{"compound": "O_i point defect near the interface of a-HfO2 on a-In2O3", "system": "5.0 Å from interface 2 in a-In2O3, coordinated by 2 In and 1 O in the +2 charge state and by 3 In in the -2 charge state", "method": "HISS", "remark": "one site in one model; includes a wider rearrangement of the stack; the defect moves or rebonds away from this site; not converged with the cell's size; its depth differs with its charge; the same calculation in HSE06 missed its lab check", "transition level above valence band of amorphous In2O3 (+2/0) [eV]": 1.75}